DFT results

PET-OMat-S (machine-learned potential) predicts that Ta₂NbWMo₂ (Cmm2, orthorhombic) has a bulk modulus of 223 GPa.
rev-vdW-DF2 predicts that a sheet of In2ClBr (Amm2) (3 layers) (remark: doubtful) has an ionization energy of 4.67 eV.
PBEsol predicts that a neutral B interstitial in B2 CoFe (Pm-3m) (32-atom cell) has a density of states within about 0.4 eV of the Fermi level of 0.737 states/eV per atom, a spin polarisation near the Fermi level of -50.74 %, a net spin moment of the cell of 68.33 μB and a largest spin moment on one atom of 2.705 μB.
LDA gives a sheet of Ni2Cl3Br (C2/m) (2 layers) an electron affinity of 5.66 eV.